DFT results

N12 run on NdTeSe2O (P4/nmm, tetragonal) finished: net magnetic moment = 0.61 μB/atom
EAM (force field) run on Pt4Pd (R-3m, rhombohedral) finished: volume = 14.9 Å³/atom